First-principles data

When Pb(111) on MgO(110) (rock salt structure) is calculated with r²SCAN+rVV10, the spacing is 2.53 Å.
We ran r²SCAN+rVV10 on Ca(111) on CaF2(111) (fluorite structure) and found that its spacing is 2.32 Å.
We ran r²SCAN+rVV10 on NiAl(110) on Ti-terminated CaTiO3(010) (orthorhombic perovskite structure) and found that its spacing is 2.14 Å.
When Na(110) on KBr(001) (rock salt structure) is calculated with r²SCAN+rVV10, the spacing is 3.42 Å.